r²SCAN+rVV10 run on monoclinic Mo1 O7 Si2 (space group P21) finished: net magnetic moment μ = 0.0 Bohr magnetons per atom
r²SCAN run on tetragonal O5 Ta4 (space group I41/amd), plane: (0 0 1), along: 1 0 0 finished: τ_ideal on (001) along [100] = 12.7 GPa, critical shear strain γc at peak stress = 18 %